DFT results

We ran r2SCAN+rVV10 on the band of the Ga-O stretch of O bonded to Ga and Hf (mixed with the bend of OH bonded to Hf; the lower in wavenumber of 2 such; 2 modes per cell) at the reacting site after the step Hf-O-H* + GaMe3 → Hf-O-GaMe2* + CH4 (earlier: HfCl4 binds at O-H and loses Cl as HCl, then H2O replaces the grafted group's Cl with OH, releasing HCl (three times)) on α-cristobalite SiO2(101) with 4.9 single silanols per nm² (1.6 nm² cell) (remark: such values missed their lab check in r2SCAN+rVV10; the product may have lower forms; less sure, as it couples to atoms that were held) and found that its harmonic vibrational frequency (intensity-weighted average) is 503 1/cm and its ν̃_harm with H replaced by ²H is 413 1/cm.
When a loss peak (mostly the antisymmetric N-H stretch of weakly hydrogen-bonded NH2 bonded to Si) in the infrared difference spectrum (after less before, reacting groups only, field normal to the surface, 20 cm-1 line width) of the step N-H* + SiPh(OMe)3 → N-SiPh(OMe)2* + MeOH on β-Si3N4(0001) with NH2 and NH coverages of 6.0 and 6.0 nm⁻² (supercell cross-section 1.5 nm²) is calculated with r2SCAN+rVV10 (remark: such values missed their lab check in r2SCAN+rVV10; the product may have lower forms), the vibrational frequency in the harmonic approximation is 3605 1/cm.